PtAl (P2_13), unsupported (100) film with a thickness of 1.22 nm, made, 10-atomic-layer slab, both surfaces Al/Pt-terminated and cut 0.92 Å above the next Al/Pt layer, ordered Cl adlayer on the top surface at 4.2 atoms/nm²; r²SCAN; separation of atomic planes 1 and 2 from the top after relaxation: 0.881 Å; separation of atomic planes 2 and 3 from the top after relaxation: 1.524 Å; separation of atomic planes 3 and 4 from the top after relaxation: 0.917 Å